DFT results

## Cu2MnGaSe4 (space group No. 121), gallium-site silicon (SiGa), 1 in 4
MACE-MPA-0 (machine-learned potential) results
ΔE_sub: 0.5 eV

## FeCu3O6 (space group Cmmm), N substituting for O (4-fold site), 1 in 18
BEEF-vdW results
remark: not the ground state; doubtful: it includes the strain energy of another functional's geometry
ΔE_sub: 3.3 eV

## TaPd (space group No. 129), palladium-site lead (PbPd), 1 in 16
SevenNet-l3i5 (machine-learned potential) results
ΔE_sub: 2.4 eV

## CoNi3Cu2Al6 (space group No. 38), aluminum-site silicon (SiAl) (next to 6 Al, 2 Cu and 6 Ni), 1 in 12
LDA results
remark: doubtful: it includes the strain energy of another functional's geometry
ΔE_sub: 0.5 eV

## Ag7Sn (space group No. 225), tin-site lead (PbSn), 1 in 4
PBEsol results
ΔE_sub: 0.7 eV

## LuH2O2Cl (space group No. 62), chlorine-site sulfur (SCl), 1 in 8
PBEsol+D3(BJ) results
remark: doubtful: it includes the strain energy of another functional's geometry
ΔE_sub: 3.1 eV

## Hg6SSe5 (space group No. 1), selenium-site bromine (BrSe) (site 5 of 5), 1 in 10
LDA results
remark: doubtful: it includes the strain energy of another functional's geometry
ΔE_sub: 0.0 eV

## In4GaP2Sb3 (space group P1), Zn substituting for In (site 1 of 4), 1 in 16
PBEsol results
remark: doubtful
ΔE_sub: 0.2 eV

## HfCuGaAl (space group No. 47), gallium-site indium (InGa), 1 in 8
r2SCAN+SOC results
remark: doubtful: it includes the strain energy of another functional's geometry
ΔE_sub: 0.8 eV

## HfZr3Sb2P2 (space group P3m1), S substituting for P (next to 3 Hf and 3 Zr), 1 in 8
TM results
ΔE_sub: -0.2 eV

## Ti2Sn (space group No. 194), tin-site silicon (SiSn), 1 in 12
LDA results
remark: doubtful: it includes the strain energy of another functional's geometry
ΔE_sub: -0.7 eV

## BeP2 (space group No. 15), phosphorus-site tellurium (TeP) (site 1 of 5), 1 in 16
PBEsol results
ΔE_sub: 1.6 eV